At the HISS level, an O vacancy with 2 N in place of 2 O beside it near the interface of amorphous SiO2 on β-Ga2O3(-201) (depth 1.0 Å in β-Ga2O3 (from interface 1)) (remark: one site in one model; shallow levels aren't counted; probably a metastable form; a more oxidized form may be more stable) shows a stable defect charge with Fermi energy at the valence band top of β-Ga2O3 of 4 e.